DFT results

PBEsol run on TaNbC (P3m1), -0.75% biaxial strain in the (0001) plane finished: DOS within ~0.2 eV of EF = 0.296 states/eV per atom, strain energy per atom = 2.767 meV/atom, direction-averaged in-plane stress σip (positive for tension) = -4.178 GPa
PBEsol run on Fe4CoPt2Ni (Cm), -0.75% biaxial strain in the (001) plane finished: DOS within ~0.2 eV of EF = 0.852 states/eV per atom, electron spin polarization in an energy window around EF = -37.51 %, largest local magnetic moment (spin contribution) = 2.762 μ_B, strain energy per atom = 1.126 meV/atom, direction-averaged in-plane stress σip (positive for tension) = -2.085 GPa
r2SCAN run on trigonal ruthenium cobalt nickel silicide RuCoNiSi6 (P3m1) finished: DOS within ~0.2 eV of EF = 0.306 states/eV per atom
PBE run on rhombohedral hafnium niobium vanadium carbide HfNb2VC4 (R3m), +1% (0001) biaxial strain, out-of-plane dimension fixed finished: DOS within ~0.2 eV of EF = 0.433 states/eV per atom, strain energy per atom = 4.472 meV/atom, direction-averaged in-plane stress σip (positive for tension) = 6.453 GPa
WC run on tetragonal intermetallic RhAl4 (I4/m) finished: DOS within ~0.2 eV of EF = 0.355 states/eV per atom
PBEsol run on rhombohedral titanium bismuth aluminum oxide TiBi2AlO6 (R-3), +2.4% (0001) biaxial strain, out-of-plane dimension fixed finished: DOS within ~0.2 eV of EF = 0.296 states/eV per atom, strain energy per atom = 16.39 meV/atom, direction-averaged in-plane stress σip (positive for tension) = 9.003 GPa
LDA run on hexagonal copper beryllium phosphide CuBe4P3 (P-6m2), under 1 GPa pressure finished: DOS within ~0.2 eV of EF = 0.294 states/eV per atom
PBE run on cubic titanium niobium nitride Ti3NbN4 (Pm-3m) finished: DOS within ~0.2 eV of EF = 0.425 states/eV per atom